* amorphous Ga-Zn oxide (Ga:Zn = 1:1), Ga atom (bonded to 4 O; 3.18 Å from the defect) at an O vacancy holding one H (charge +1; as H on metal; the missing O was bonded to 1 Ga and 2 Zn; nearest metals Zn at 1.6 Å, Zn at 1.9 Å, Ga at 2.8 Å, Ga at 3.2 Å and Ga at 3.4 Å): DFT (r2SCAN) (remark: not checked against measurements; a learned potential made the glass; includes a lasting rearrangement of the glass; without the cell's charged background, about 0.2 eV higher per unit of positive charge; with the core hole its sign may differ) initial-state contribution to the Ga 1s binding energy shift from the average over Ga atoms in the defect-free film 0.03 eV, Ga 1s binding energy shift in the initial-state approximation, relative to the same atom without the defect -0.03 eV